Computed values

YAG (YAG), Ag atom occupying an Y lattice site (Ag_Y) / DFT-r2SCAN / d_min(Ag–O), q = +2: 2.16 Å / displacement of Ag from the lattice site in charge state +2: 0.01 Å / d_min(Ag–O), q = -1: 2.24 Å / displacement of Ag from the lattice site in charge state -1: 0.15 Å